Q: What does transition-state theory on optB88-vdW//r2SCAN+rVV10 (no better than guessing on published processes) give for the initial uptake of bis(acetylacetonato)dioxomolybdenum with no inhibitor on pristine Ru(0001) compared with an amorphous Si3N4 surface carrying 4.3 NH2 and 4.3 NH groups per nm² (p_precursor = 10 Pa) (remark: r2SCAN+rVV10 missed its lab check on sticking probabilities; first steps on ideal surfaces, not a film's selectivity; one patch of a glass that a learned potential made; the slab has a lower form; this approach missed its lab check on selectivity; uptake on Ru(0001) may be too high; uptake on Si3N4 may be too low)?
A: The log10 of the uptake rate on Ru(0001) over that on Si3N4 (150 °C) is 0.1, the log10 of the uptake rate on Ru(0001) over that on Si3N4 (250 °C) is 0.8 and the log10 of the uptake rate on Ru(0001) over that on Si3N4 (350 °C) is 1.7.